hexagonal BaPdO₃(11-20) surface in P6₃mc, hexagonal, 11.3 Å slab | HSE06 | average nearest-neighbor distance ⟨d_NN⟩: 2.119 Å | geometric slab thickness excluding atomic radii: 10.71 Å | shortest interatomic distance: 1.954 Å
rhombohedral MgCdPt₃Si in R3m, rhombohedral | N12 (remark: doubtful: it includes the strain energy of another functional's geometry) | enthalpy of mixing ΔH_mix from the R-3m end members Mg₂Pt₃Si and Cd₂Pt₃Si: -9.564 meV per atom
AsSeCl in P21/m | HSE06+D3 (remark: doubtful: two programs disagree under rev-vdW-DF2) | unit cell dimension a: 6.254 Å
Zn3Al2Sn3N8 in P-4, Ge substituting for Al (site 2 of 2), 1 in 4 | MACE-MPA-0 (machine-learned potential) | substitutional energy: 1.93 eV
Nb5MoC6 in P-62m | PBEsol | average volume per atom: 11.1 Å3/atom
Cs6KNaS4 in I-42m | PBEsol | average high-frequency dielectric constant: 3.647 | n_avg (long-wavelength limit, mean over directions): 1.910
tetragonal HfRu₂Si₂ in I4/mmm, tetragonal | PBEsol | average volume per atom: 15.2 Å3/atom
Cd3ZnSSe3 in Pm, In substituting for Cd (site 1 of 3), 1 in 12 | MACE-MPA-0+D3(BJ) (machine-learned potential) | substitutional energy: 0.38 eV
cubic OsAl(110) surface in Pm-3m, cubic, 8.5 Å slab | PBEsol | D(E) averaged from about 0.2 eV below to about 0.2 eV above E_F: 0.893 states/eV per atom
trigonal Fe₅Sn(10-10) surface in P-3m1, trigonal, 10.6 Å slab | r²SCAN | surface energy per unit area: 2.08 J m-2
CuGe3As4 in Pmn21, (110) surface, 10.4 Å film | LDA (remark: doubtful: the gap is so narrow that the bands may be crossed or inverted) | calculated energy gap: 0.06 eV
V2Mo3 in R-3m, (10-11) surface, 3.6 Å film | r²SCAN | D(E) averaged from about 0.2 eV below to about 0.2 eV above E_F: 1.484 states/eV per atom